{"compound": "Fe₃Pt₂Ni", "space_group": "C2/m", "method": "HSE06", "computed energy gap [eV]": 0.00}
{"compound": "MgIn₃Sn₂", "system": "thin film exposing the (010) face, around 14 Å in thickness, indices relative to the ordered structure's axes", "method": "HSE06", "computed energy gap [eV]": 0.00}
{"compound": "Zr₄C₂SbS", "space_group": "P6̄m2", "method": "HSE06", "computed energy gap [eV]": 0.00}
{"compound": "InBr₃", "space_group": "C2/m", "system": "nanosheet, 3 monolayers", "method": "r2SCAN+D3(BJ)", "computed energy gap [eV]": 3.22}
{"compound": "BaPb₂Zr₃O₉", "space_group": "C2", "method": "GGA-PBEsol", "computed energy gap [eV]": 3.52}
{"compound": "NbTi₅C₆(010) surface", "space_group": "C2/m", "system": "d_slab = 13.8 Å", "method": "r2SCAN+SOC", "computed energy gap [eV]": 0.00}
{"compound": "TaSe₂", "space_group": "R3̄m", "system": "nanosheet, 4 monolayers", "method": "HSEsol", "computed energy gap [eV]": 0.00, "measured": "bulk TaSe2 (phase not stated): band gap = 0 eV (a metal, no gap)"}
{"compound": "Co4CuSe8", "space_group": "F-43m", "system": "(001) surface, 14.6 Å film", "method": "r²SCAN", "computed energy gap [eV]": 0.00}
{"compound": "Zr2Co2Sn", "space_group": "P4/mbm", "method": "HSE06", "computed energy gap [eV]": 0.00}
{"compound": "K2Ni3S4", "space_group": "Fddd", "system": "(010) surface, 9.9 Å film", "method": "r²SCAN", "computed energy gap [eV]": 0.00}
{"compound": "YbAu₂Si₂", "system": "thin film exposing the (100) face, ≈11 Å thick, Au → Ag substitution at the outermost Au sites", "method": "HSE06", "computed energy gap [eV]": 0.00}
{"compound": "Pd₂Cu₃Ga₈(010) surface", "space_group": "Cmmm", "system": "d_slab = 12.3 Å", "method": "r²SCAN", "computed energy gap [eV]": 0.00}
{"compound": "CuSnSb", "space_group": "P3m1", "system": "(11-20) surface, 8.1 Å film", "method": "HSE06", "computed energy gap [eV]": 0.00}
{"compound": "LaAlO₃", "space_group": "P2₁/m", "method": "HSE06", "computed energy gap [eV]": 5.91, "measured": "LaAlO3 (perovskite): band gap = 5.6 eV (d-state bandgap)"}
{"compound": "ordered ZrS₁.₅Se₀.₅", "space_group": "Pmn2₁", "method": "HSEsol", "computed energy gap [eV]": 1.46}
{"compound": "VCoNi2Si5", "space_group": "Imm2", "method": "TM", "computed energy gap [eV]": 0.00}
{"compound": "Rb₂CuAuCl₆", "space_group": "I4/mmm", "method": "LDA", "computed energy gap [eV]": 0.77}
{"compound": "RaI₃Br", "space_group": "P1", "method": "r²SCAN", "computed energy gap [eV]": 1.90}
{"compound": "Lu2TiO5", "space_group": "Cmcm", "method": "vdW-DF", "computed energy gap [eV]": 3.12}
{"compound": "Ta5Nb2", "space_group": "I4/mmm", "method": "GGA-PBEsol", "computed energy gap [eV]": 0.00}
{"compound": "L21 ScPd₂In(110) surface", "system": "d_slab = 9.2 Å", "method": "HISS", "computed energy gap [eV]": 0.00}
{"compound": "Sc₂Ti₂Ge₂N(100) surface", "space_group": "I4/mmm", "system": "d_slab = 8.0 Å", "method": "HSE06", "computed energy gap [eV]": 0.00}
{"compound": "YVSe₄", "space_group": "I4₁/a", "method": "CAM-B3LYP", "computed energy gap [eV]": 3.52}
{"compound": "RbAgI₂(100) surface", "space_group": "I4̄m2", "system": "d_slab = 9.0 Å", "method": "LDA", "computed energy gap [eV]": 2.23}
{"compound": "Ga₂Al₂B₂AsP₅", "space_group": "C2", "method": "HSE06", "computed energy gap [eV]": 1.40}
{"compound": "Li₂IrSi₃(101̄0) surface", "space_group": "P6₃/mmc", "system": "d_slab = 8.6 Å", "method": "HSE12", "computed energy gap [eV]": 0.00, "measured": "bulk Li2IrSi3 (phase not stated): band gap = 0 eV (a metal, no gap)"}
{"compound": "TiIrPdCu", "space_group": "F-43m", "method": "HSE06", "computed energy gap [eV]": 0.00}
{"compound": "MoNi2Cu", "space_group": "P4/mmm", "system": "(110) surface, 5.5 Å film", "method": "LDA", "computed energy gap [eV]": 0.00}
{"compound": "Ba₂CuP₂O₈", "space_group": "C2/m", "method": "HISS", "remark": "not the ground state", "computed energy gap [eV]": 4.74}
{"compound": "Nb2IrPd", "system": "(110) film, about 8 Å thick, with V for the outermost Nb", "method": "r²SCAN", "computed energy gap [eV]": 0.00}
{"compound": "RhNi₃(100) surface", "space_group": "I4/mmm", "system": "d_slab = 7.1 Å", "method": "HSEsol", "computed energy gap [eV]": 0.00}
{"compound": "Cr₂SbTe₆(112̄0) surface", "space_group": "P3̄1m", "system": "d_slab = 3.5 Å", "method": "GGA-PBEsol", "remark": "not the ground state", "computed energy gap [eV]": 0.00}